Calculated properties

Q: What does HSE06 give for BaTe (Cmcm)?
A: The theoretical least direct gap is 1.97 eV.

Task: estimate the r²SCAN result for LiCa4Al3N6 (C2).
Answer: theoretical least direct gap 2.60 eV

Q: What does r²SCAN+rVV10 give for GeTe (P63mc)?
A: The theoretical least direct gap is 1.44 eV.

Q: What does HSE06 give for KGeCl3 (R-3)?
A: The theoretical least direct gap is 4.61 eV.

Q: What does HSE06 give for ordered Cs0.5Rb0.5PbBr3 (Pm)?
A: The theoretical least direct gap is 2.59 eV.

Task: estimate the r²SCAN result for NaInO2 (R-3m).
Answer: theoretical least direct gap 2.77 eV
When it is measured, the band gap is 3.9 eV (powder).

Q: What does HSE06 give for ordered Cd0.5Zn0.5As2 (F222)?
A: The theoretical least direct gap is 1.63 eV.

Task: estimate the r²SCAN result for CsNbO2F2 (Amm2).
Answer: theoretical least direct gap 4.11 eV